Simulation summary

1. a-InGaZnO4 at a low density of 5.53 g/cm³, Zn atom (bonded to 4 O; 3.85 Å from the defect) at interstitial H (charge -1; as H on metal; nearest metals Zn at 1.6 Å, In at 2.0 Å, Zn at 3.2 Å, Zn at 3.3 Å and In at 3.7 Å): r2SCAN (remark: such values missed their lab check; a learned potential made the glass; usually not the lowest form at this charge) QCC C_Q for Zn-67 -32.9 MHz, quadrupolar asymmetry 0.89